Simulation summary

At the SG4 level, ordered In0.625Ga0.375Te0.25Se0.5S0.25 (Pm, monoclinic) (remark: doubtful: it includes the strain energy of another functional's geometry) shows a mixing energy relative to Ga4TeSe2S and In4TeSe2S in the P2/m structure of 10.51 meV/atom.